{"formula": "Ca2OF2", "sg": "P-3m1", "xc": "LDA", "low-frequency dielectric constant": 10.5}
{"formula": "Al4ZrTi2O12", "sg": "R-3", "case": "+1.5% uniaxial strain along [11-20]", "xc": "r²SCAN", "computed VBM–CBM gap [eV]": 3.48}
{"formula": "TaNb5P6", "sg": "Amm2", "xc": "PET-MAD-S 1.6 (machine-learned potential)", "average volume per atom [Å³ per atom]": 15.9}
{"formula": "KTlZn2P2", "sg": "P-3m1", "xc": "PET-OMat-S (machine-learned potential)", "Voigt–Reuss–Hill shear modulus [GPa]": 23.99, "E_VRH [GPa]": 59.30, "elastic tensor component C11 [GPa]": 103.1, "elastic tensor component C12 [GPa]": 32.45, "elastic tensor component C13 [GPa]": 13.88, "elastic tensor component C33 [GPa]": 45.01}
{"formula": "Pb2SnZnTe4", "sg": "R-3m", "xc": "SevenNet-0 (machine-learned potential)", "E_f [eV/atom]": -0.34}
{"formula": "Sc4PdCo3", "sg": "R-3m", "xc": "PBEsol", "E_f [eV/atom]": -0.48}
{"formula": "C8H6N2O2Se4", "sg": "P-1", "xc": "r²SCAN+D4", "remark": "doubtful", "me* [mₑ]": 0.70}
{"formula": "Co3Pd2", "sg": "P4/mmm", "case": "on the lattice of Co3Ni2", "xc": "r²SCAN+rVV10", "magnetic moment per atom [μB per atom]": 1.23}
{"formula": "MgNi2Te3", "sg": "P6_322", "case": "-0.8% biaxial strain in the (0001) plane", "xc": "HSE06", "average volume per atom [Å³ per atom]": 20.4}
{"formula": "InZnI3", "sg": "C2/m", "xc": "r²SCAN+rVV10", "E_f [eV/atom]": -0.82}
{"formula": "GdY3Lu4O12", "sg": "Pm", "xc": "PBEsol", "E_f [eV/atom]": -3.55}
{"formula": "MgSn4Te5", "sg": "I4/m", "xc": "MACE-MPA-0 (machine-learned potential)", "bulk modulus [GPa]": 35}
{"formula": "NbNO5", "sg": "P4/nmm", "xc": "PBEsol", "computed VBM–CBM gap [eV]": 2.02}
{"formula": "Cu2Ge3", "sg": "P6_3/mmc", "xc": "PBEsol", "remark": "without LO-TO splitting", "highest optical phonon frequency at Γ [cm^-1]": 230}
{"formula": "Fe7Mn3PdNi3", "sg": "P4mm", "xc": "r²SCAN", "average DOS within approximately ±0.4 eV of the Fermi level [states/eV per atom]": 0.632, "degree of spin polarisation around EF [%]": -51.85, "largest single-site spin moment (m_max) [μB]": 3.648}
{"formula": "C14H8Se2", "sg": "P21/c", "case": "-1% biaxial strain in the (100) plane", "xc": "HSE06+D3(BJ)", "me* [mₑ]": 1.99}